DFT results

Formula; Case; Functional; Remark; Result
amorphous phase of In-Ga-Zn-O with 1:4:1 cation stoichiometry; O atom (bonded to 3 Ga at 1.86 to 1.96 Å), quenched structure 7, no defects; r2SCAN; "such values missed their lab check; a learned potential made the glass"; "C_Q(¹⁷O) 6.58 MHz; ηQ 0.24"
amorphous In-Ga-Zn oxide (In:Ga:Zn = 2:1:1); "O atom (bonded to 2 In and 2 Ga; 2.38 Å from the defect) at an O vacancy holding one H (charge -1; as H on metal; the missing O was bonded to 1 In, 1 Ga and 1 Zn; nearest metals Zn at 1.5 Å, Ga at 1.8 Å, In at 2.0 Å, Ga at 2.7 Å and Zn at 3.5 Å)"; HSE06 on r2SCAN geometries; "such values missed their lab check; a learned potential made the glass; the structure isn't a minimum in HSE06; it may ionize in a larger cell; metals trap two of the electrons, and in HSE06 such forms are almost never as stable as charge +1"; C_Q(¹⁷O) 1.47 MHz
amorphous Ga-Zn-O with Ga:Zn = 1:1; "O atom (bonded to 1 Ga and 2 Zn; 2.84 Å from the defect) at an O vacancy holding two H (charge 0; as two H on metals; the missing O was bonded to 2 Ga and 1 Zn; nearest metals Ga at 1.8 Å, Ga at 1.9 Å, Zn at 2.4 Å, Zn at 2.6 Å and Ga at 3.4 Å)"; LAK on r2SCAN geometries; "such values missed their lab check; a learned potential made the glass; includes a lasting rearrangement of the glass; the sign means little, as η is near 1"; C_Q(¹⁷O) -4.11 MHz
amorphous Ga-Zn-O with Ga:Zn = 5:1; "O atom (bonded to 3 Ga; 3.52 Å from the defect) at interstitial H (charge -1; as a hydroxyl; nearest metals Ga at 2.5 Å, Zn at 2.6 Å, Ga at 2.7 Å, Zn at 2.8 Å and Ga at 3.0 Å)"; r2SCAN; "such values missed their lab check; a learned potential made the glass; metals trap two of the electrons"; "C_Q(¹⁷O) 5.89 MHz; ηQ 0.04"